Computed values

With HSE06, we obtain for a defect pair of S on the N site and a B vacancy (S_{N}–V_{B}) in c-BN (charge -1, spin 1/2, about C3v symmetry, nucleus: B with 3 N at 1.54 to 1.57 Å and 1 S at 1.84 Å, 1.84 Å from the atom with the most spin, mean of 3 alike) a quadrupole coupling eQVzz/h of ¹¹B of -0.34 MHz, a field-gradient asymmetry η of 0.24, a net spin on the atom (in its Voronoi cell) of 0.014 electrons and a net p spin on the atom (in its PAW sphere) of 0.001 electrons. Calculations on a defect pair of B on the Ga site and an interstitial Be atom (B_{Ga}–Beᵢ) in wurtzite GaN (charge +1, spin 1/2, about Cs symmetry, nucleus: B with 3 N at 1.51 to 1.65 Å and 1 Be at 1.89 Å, part of the defect and with the most spin) with HSE06 (remark: this charge is never the stable one) yield a quadrupole coupling eQVzz/h of ¹¹B of 1.09 MHz, a field-gradient asymmetry η of 0.74, a net spin on the atom (in its Voronoi cell) of 0.502 electrons, a net s spin on the atom (in its PAW sphere) of 0.055 electrons and a net p spin on the atom (in its PAW sphere) of 0.245 electrons. Calculations on B on C's site next to Sc on Si's site in 4H-SiC [P63mc] (4H polytype, charge -1, spin 1/2, on the hexagonal site of C and the quasi-cubic site of Si, about Cs symmetry, nucleus: B with 3 Si at 1.90 to 1.91 Å and 1 Sc at 2.15 Å, part of the defect and with the most spin) with r2SCAN on HSE06 geometries yield a quadrupole coupling eQVzz/h of ¹¹B of 1.98 MHz and a net spin on the atom (in its Voronoi cell) of 0.547 electrons. Calculations on a defect pair of B on the Si site and an interstitial Li atom (B_{Si}–Liᵢ) in low quartz (SiO₂) (charge -1, spin 1/2, about C1 symmetry, nucleus: B with 4 O at 1.43 to 1.50 Å and 1 Li at 2.42 Å, part of the defect, 4.84 Å from the atom with the most spin) with HSE06 (remark: this charge is never the stable one) yield a quadrupole coupling eQVzz/h of ¹¹B of -0.67 MHz, a field-gradient asymmetry η of 0.65 and a net spin on the atom (in its Voronoi cell) of 0.000 electrons.